YAlC(011) slab (space group Cmcm) by r2SCAN → surface energy 1.39 J/m2
HfAu(210) slab (space group P4/mmm) by r2SCAN → vacuum work function 4.14 eV
TaVSi4 (space group P2) by r2SCAN → E_f -0.43 eV/atom
As2Te2Se (space group R-3m) by r2SCAN+rVV10 → shear modulus G 23 GPa, elastic modulus 57 GPa
Na3MoN3 (space group Cc) by r2SCAN → magnetization M 0.00 μB per atom
1T-zirconium(IV) telluride by r2SCAN → ρλ product 50.8 10⁻¹⁶ Ω m², best-axis resistivity scaling figure of merit ρ0 × λ 40.3 10⁻¹⁶ Ω m², (ρλ)_max (worst axis) 106.1 10⁻¹⁶ Ω m², spin polarization of the current (negative for minority spin) 0.00 %
ZnSiBi2(211) slab (space group P-4m2) by r2SCAN+rVV10 → surface energy 0.52 J/m2
Ti2AsTe2 (space group R-3m) by r2SCAN+rVV10 → shear modulus G 28 GPa, elastic modulus 69 GPa
Sc3SeS2 (space group P63/mmc) by r2SCAN → average volume per atom 18.5 A^3/atom
Sc2ZrN3 (space group P-3m1), spin-orbit: if heavy by phonons alone in r2SCAN, at 300 K → resistivity due to electron-phonon scattering at 300 K 18.02 μΩ cm, electronic mean free path ℓ at T = 300 K from r²SCAN, with any spin–orbit coupling correction included 9.7 nm
orthorhombic germanium(II) sulfide by derived from AMSET without the carriers' screening of phonons (r2SCAN's bands fitted to HSE06's, with spin-orbit coupling), and from the phonons' Boltzmann equation (r2SCAN+D4) → ZT at optimal n-type doping (T = 300 K, calculated κL) 0.12
BiSbTeSe2 (space group R3m) by r2SCAN → average volume per atom 31.2 A^3/atom
Th2CI3(100) slab (space group Ibam) by r2SCAN (remark: perhaps lowered by a distortion) → surface energy 0.16 J/m2
Ag2InGaTe4 (space group I-4) by HSEsol → E_f -0.37 eV/atom
Ca2SBr2 (space group P-3m1) by HSE06+D3 → average volume per atom 27.1 A^3/atom
orthorhombic strontium tin oxide (space group Pnma) by r2SCAN+rVV10 → maximum M2 (longitudinal acoustic mode) 2.15 10⁻¹⁵ s³/kg, maximum Brillouin figure of merit n⁷p²/(ρv) 54.0 10⁻⁹ m² s/kg, pressure dependence of the mean index of refraction d⟨n⟩/dP -3.83 10⁻³ per GPa, max. stress optical coefficient (SOC) 3.62 per TPa
Ta2Ni3S8 (space group Pbam) by HSE06 → calculated energy gap 1.02 eV
YTiNbO6 (space group P21/c) by r2SCAN → lattice thermal conductivity along the most conductive direction at 300 K (r2SCAN) 6.00 W m⁻¹ K⁻¹
In2WO6 (space group P42/mnm) by Boltzmann equation in the hybrid HSE06 → HSE06 BTE fraction of phonon thermal conductivity arising from intermode tunneling at 300 K 5.24 %, ratio of maximum to minimum directional lattice thermal conductivity at 300 K from the Boltzmann transport equation with HSE06 1.01, HSE06 Boltzmann-transport lattice thermal conductivity κl along the poorest-conducting direction at 300 K 10.26 W m⁻¹ K⁻¹, average fractional linewidth Γ/ω at T = 300 K from the HSE06 phonon BTE 2.64 %, orientationally averaged κph at T = 300 K from the BTE with HSE06 force constants 10.34 W m⁻¹ K⁻¹, directionally averaged HSE06 κL at 300 K with 20 nm grains 4.23 W m⁻¹ K⁻¹
Mg2CdSe3(010) slab (space group Cc) by r2SCAN → IP 6.44 eV
Ti4ON (space group Fdd2) by r2SCAN → E_f -1.70 eV/atom
Pd5B (space group P21/c), (11-2) surface by r2SCAN → surface energy 1.68 J/m2
Tb2Fe5Co12 (space group R-3m) by r2SCAN (remark: 4f moments left out) → magnetization M 1.73 μB per atom
NiAs-type beryllium telluride (space group P63/mmc) by r2SCAN+rVV10, for the best-conducting or the mean polarisation (remark: above a zero of ε1 at 0.70 eV that is too damped to count) → lowest plasmon energy for the most conductive or the average polarisation 17.98 eV